{"formula": "Heusler AlTiZr₂(110)", "case": "thickness t = 4.8 Å", "xc": "TM", "calculated band gap E_g [eV]": 0.00}
{"formula": "Pd₃Ta₂(110)", "sg": "I4/mmm, no. 139", "case": "thickness t = 7.9 Å", "xc": "HSE", "calculated band gap E_g [eV]": 0.00}
{"formula": "BiSnIn₂Au", "sg": "P3m1, no. 156", "xc": "HSE", "calculated band gap E_g [eV]": 0.00}
{"formula": "ordered MgMnTe₁.₅Se₀.₅", "sg": "Fmm2, no. 42", "xc": "CAM-B3LYP", "remark": "not the ground state", "calculated band gap E_g [eV]": 4.79}
{"formula": "CaBa₂S₃", "sg": "Immm, no. 71", "xc": "N12-SX", "calculated band gap E_g [eV]": 3.26}
{"formula": "GeC", "sg": "P2/m, no. 10", "case": "two-dimensional crystal, 2-layer-thick film", "xc": "HSE06+D3(BJ)", "calculated band gap E_g [eV]": 0.46}
{"formula": "CuPt₂Ti(110)", "sg": "P4/mmm, no. 123", "case": "thickness t = 11.4 Å", "xc": "HSE", "calculated band gap E_g [eV]": 0.00}
{"formula": "Ga2SiO5", "sg": "Cmcm", "xc": "evGW@r2SCAN", "calculated band gap E_g [eV]": 6.41}